Simulation summary

crystal & space group & theory & refractive index at 589 nm (at 56° from b) & refractive index at 589 nm (at 26° from c) & refractive index at 589 nm (at 25° from a) \\
\hline
AgNiO(AsO$_{4}$) & P$\bar{1}$ & r2SCAN+U shifted to the HSE06 gap & 2.97 & 2.32 & 4.14 \\